When As incorporated on the S sublattice (site 2 of 4) in ZrHfS₂Te₂ in Pm, no. 6 (As doping level: 12.5%) is calculated with optB88-vdW, the density of states within about 0.4 eV of the Fermi energy is 0.220 states/eV per atom.
We ran GFN1-xTB (tight binding) on a neutral S-site vacancy in WNbS₂Se₂ in P6̄m2, no. 187 (supercell size: 24 atoms) and found that its density of states within about 0.4 eV of the Fermi energy is 0.651 states/eV per atom.
When O incorporated on the C sublattice (site 1 of 4) in NbTa₄HfC₆ in P2/m, no. 10 (1/12 substitution) is calculated with vdW-DF, the density of states within about 0.4 eV of the Fermi energy is 0.289 states/eV per atom.
When O incorporated on the N sublattice (site 2 of 2) in NbTaN in P31m, no. 157 (1/9 substitution) is calculated with GGA-PBE, the density of states within about 0.4 eV of the Fermi energy is 0.437 states/eV per atom.
When Cr₅Te₅S₃ in Cm, no. 8 is calculated with GGA-PBE, the density of states within about 0.4 eV of the Fermi energy is 0.364 states/eV per atom, the spin polarisation in the vicinity of the Fermi level is 67.19 % and the highest spin magnetic moment among all atomic sites is 2.960 μ_B.
We ran GGA-PBEsol on Zr substituting for Ti in TiAu2 in I4/mmm (under -0.8% of biaxial strain in the (001) plane, 11.1% Zr) and found that its density of states within about 0.4 eV of the Fermi energy is 0.615 states/eV per atom, its spin polarisation in the vicinity of the Fermi level is 21.46 %, its total spin magnetic moment of the cell is 2.882 μ_B and its highest spin magnetic moment among all atomic sites is 0.325 μ_B.
When neutral Nb on the Ta site in Ru₆NbTa in P4/mmm, no. 123 (supercell size: 32 atoms) is calculated with GGA-PBEsol, the density of states within about 0.4 eV of the Fermi energy is 1.071 states/eV per atom.
We ran GGA-PBE on N substituting for O (site 2 of 3) in Ru3PtO8 in Cmmm (3.12% N) (remark: doubtful: the average over energy may be far from the value at the Fermi level itself, and can even change the other way) and found that its density of states within about 0.4 eV of the Fermi energy is 0.511 states/eV per atom.
When As incorporated on the Se sublattice (next to 1 Hg and 5 Sn) in HgSnSeTe in Pm, no. 6 (biaxial ε∥ = -1.6% on (100) ≡ {100}_tet, 25% As) is calculated with r²SCAN+rVV10, the density of states within about 0.4 eV of the Fermi energy is 0.342 states/eV per atom.
We ran GGA-PBE on Ni₂FeO₄ in Fd3̄m, no. 227 (remark: doubtful) and found that its density of states within about 0.4 eV of the Fermi energy is 0.814 states/eV per atom.
When a neutral Si-site vacancy in NbSiC₂ in P6₃mc, no. 186 (supercell size: 32 atoms) is calculated with GGA-PBE, the density of states within about 0.4 eV of the Fermi energy is 0.383 states/eV per atom.
We ran WC on a neutral Ti-site vacancy in a sheet of TiMgSnTe₄ (supercell size: 28 atoms) and found that its density of states within about 0.4 eV of the Fermi energy is 0.425 states/eV per atom.
We ran rSCAN on Ru₅Ta₂Ti₃ in P2/m, no. 10 and found that its density of states within about 0.4 eV of the Fermi energy is 0.886 states/eV per atom.
When substitutional Fe in Mo (molybdenum) (Fe doping level: 12.5%) is calculated with GGA-PBEsol, the density of states within about 0.4 eV of the Fermi energy is 0.770 states/eV per atom, the spin polarisation in the vicinity of the Fermi level is 8.66 %, the total spin magnetic moment of the cell is 2.15 μ_B and the highest spin magnetic moment among all atomic sites is 2.303 μ_B.
We ran GGA-PBE on neutral H in an interstitial position in MoNbN₂ in P6₃/mmc, no. 194 (supercell size: 32 atoms) and found that its density of states within about 0.4 eV of the Fermi energy is 0.282 states/eV per atom.
We ran optB88-vdW on Hf₄CN₃ in R3̄m, no. 166 and found that its density of states within about 0.4 eV of the Fermi energy is 0.265 states/eV per atom.
When Cu₃Pd in R3̄m, no. 166 (with -1% equibiaxial strain applied parallel to (111)) is calculated with r²SCAN, the density of states within about 0.4 eV of the Fermi energy is 0.329 states/eV per atom.
When GeSb₂Te₄ (GST124) in R3̄m, no. 166 is calculated with LAK, the density of states within about 0.4 eV of the Fermi energy is 0.437 states/eV per atom.
When V₂Hf₂GeSi in P4mm, no. 99 is calculated with WC, the density of states within about 0.4 eV of the Fermi energy is 0.463 states/eV per atom.
When Lu incorporated on the Hf sublattice in NbTaHfC₃ in P3m1, no. 156 (1/4 substitution) is calculated with revPBE, the density of states within about 0.4 eV of the Fermi energy is 0.279 states/eV per atom.
We ran GGA-PBEsol on neutral Ti on the Ta site in TaTiSi₄ in Amm2, no. 38 (supercell size: 30 atoms) and found that its density of states within about 0.4 eV of the Fermi energy is 0.386 states/eV per atom.
We ran MS2 on Pd₂PtTiSi₄ in Pm, no. 6 and found that its density of states within about 0.4 eV of the Fermi energy is 0.341 states/eV per atom.
When Ga₂Ta₃Sc₃N₂ in Amm2, no. 38 is calculated with GGA-PBEsol, the density of states within about 0.4 eV of the Fermi energy is 0.491 states/eV per atom.
We ran r²SCAN on a neutral W-site vacancy (site 1 of 2) in MoWN₂ in P3m1, no. 156 (supercell size: 32 atoms) and found that its density of states within about 0.4 eV of the Fermi energy is 0.338 states/eV per atom.